{"compound": "ReScK2O6", "space_group": "P4mm", "method": "r2SCAN", "ε_s": 22}
{"compound": "parascandolaite (potassium magnesium fluoride)", "method": "r²SCAN+rVV10", "ε_s": 6, "experiment": "static permittivity 5.98"}
{"compound": "anti-Ruddlesden-Popper Sr4P2O", "method": "r²SCAN+rVV10", "ε_s": 32}
{"compound": "InTl4BrCl4", "space_group": "R-3m", "method": "r²SCAN+rVV10", "ε_s": 85}